Simulation summary

formula  symmetry  system  method  remark  result
IrRu2HfO8  Pmmm  (100) biaxial strain, ε = +4.5%  DFT-LDA  -  near-Fermi-level density of states (DOS, window half-width ≈ 0.4 eV) 0.666 states/eV per atom
FeZnO2  C2/m  -  DFT-LDA  not the ground state; doubtful  near-Fermi-level density of states (DOS, window half-width ≈ 0.4 eV) 0.638 states/eV per atom
NbSSe  P3m1  -  r2SCAN meta-GGA  doubtful  near-Fermi-level density of states (DOS, window half-width ≈ 0.4 eV) 0.677 states/eV per atom
Mo2V2Ge3Si5  Amm2  -  optB88-vdW  -  near-Fermi-level density of states (DOS, window half-width ≈ 0.4 eV) 0.380 states/eV per atom
Pt2VSi3  Pmc2_1  (001) biaxial strain, ε = +2.4%  WC  -  near-Fermi-level density of states (DOS, window half-width ≈ 0.4 eV) 0.389 states/eV per atom
MoHfSi  Pnma  under +4.5% shear between [010] and [001]  DFT (PBEsol)  -  near-Fermi-level density of states (DOS, window half-width ≈ 0.4 eV) 0.433 states/eV per atom; elastic strain energy 13.44 meV/atom; tangential stress 5.923 GPa
Sn4SSe7  P3m1  -  optB88-vdW  doubtful  near-Fermi-level density of states (DOS, window half-width ≈ 0.4 eV) 0.455 states/eV per atom
Ti3MoS8  P-6m2  +2.4% uniaxial strain along [11-20], other dimensions held  PBE+D3(BJ)  doubtful  near-Fermi-level density of states (DOS, window half-width ≈ 0.4 eV) 0.281 states/eV per atom